First-principles data

DFT-HSE06 run on chrysoberyl (Al2BeO4) (remark: with a line 89% as strong at 525 cm⁻¹) finished: frequency of the most intense IR-active phonon with the HSE06 hybrid functional = 498 cm-1
DFT-HSE06 run on LaBiAl2O6 (R3) finished: frequency of the most intense IR-active phonon with the HSE06 hybrid functional = 397 cm-1, integrated molar absorption coefficient of the strongest IR line at the HSE06 level = 3087 km/mol per formula unit, HSE06 total integrated infrared absorption intensity per unit volume = 92.73 km/mol per Å³, relative contribution of the most intense peak to the total infrared intensity at the HSE06 level = 31 %, maximum phonon frequency ω_max at Γ (HSE06, no NAC) = 761 cm-1